linear response in r2SCAN predicts that pyrite-type CuSe2 has an electron-phonon coupling constant λ (r2SCAN) of 0.61.

linear response in r2SCAN gives cubic PtGe2 [Fm-3m] an electron-phonon coupling constant λ (r2SCAN) of 0.70.

linear response in r2SCAN gives rhombohedral Tl3Sb [R-3c] an electron-phonon coupling constant λ (r2SCAN) of 1.22.

linear response in r2SCAN predicts that cubic RuScSb [F-43m] has an electron-phonon coupling constant λ (r2SCAN) of 1.29.